formula & space group & system & functional & remark & result \\
\hline
Sc3GaN & Pm-3m & dilute O solute on N's site & DFT-r2SCAN & with a chemical potential of -4.81 eV for the replaced atom & E_sol relative to the pure solute element -6.68 eV \\
PrP3O9 & C2221 & (001) surface, ending in half a plane of O over O and PO3, from the bulk band edges & DFT-HSE06 & 4f levels left out & VBM depth below vacuum 8.70 eV \\
Ca6GaN5 & P63/mcm & (10-12) surface, ending in Ca over N, Ca and CaN, from the bulk band edges & DFT-HSE06 & - & VBM depth below vacuum 3.24 eV \\
Ge5Si11 & P1 & Si vacancy, site 1a at 1.0 0.5 0.5, in the growth that favours it most & r2SCAN with HSE06 band edges & further charges may be stable & formation energy (charge +2, Fermi level at VBM) 3.38 eV; formation energy (charge +1, Fermi level at VBM) 3.14 eV; formation energy (charge 0, Fermi level at VBM) 3.13 eV; formation energy (charge -1, Fermi level at VBM) 3.95 eV \\